Calculated properties

Ge<sub>2</sub>MoSi<sub>4</sub>Ta<sub>2</sub> (space group C222, #21) was studied in DFT (LDA) (remark: doubtful: it includes the strain energy of another functional's geometry), where its energy of formation equals -0.44 eV/atom. AlGeTe<sub>3</sub> (space group P-31m, #162) (same cell size and shape as InGeTe<sub>3</sub>) was studied in r2SCAN+rVV10, where its theoretical smallest direct gap equals 1.228 eV. AsCdKNaSbZn (space group P3m1, #156) was studied in DFT-HSE06, where its theoretical smallest direct gap equals 0.799 eV and its median energy of the optical transitions equals 3.570 eV. Cd2Sn2ZnSe5 (space group R3m) (at 3 GPa) was studied in DFT-HSE06, where its density of states within about 0.2 eV of the Fermi level equals 0.053 states/eV per atom. Within DFT-PBEsol, Ga<sub>9</sub>Mn<sub>3</sub>Y (space group C2/m, #12) is found to have an energy of formation of -0.25 eV/atom. W2Ru4IrPt (space group #1) was studied in HISS, where its density of states within about 0.4 eV of the Fermi level equals 0.264 states/eV per atom. Ga<sub>3</sub>Mn<sub>4</sub>Nb (space group I4/mmm, #139) was studied in PET-OMat-S (machine-learned potential) (remark: without LO-TO splitting), where its top optical phonon equals 262 cm-1. Within DFT-r2SCAN, Cu2AgSn6 (space group C2/m) (on the lattice of Au2AgSn6) is found to have a mean distance to the nearest neighbour of 2.823 Å and a mean distance from the Cu site to its 9 nearest neighbours of 2.847 Å.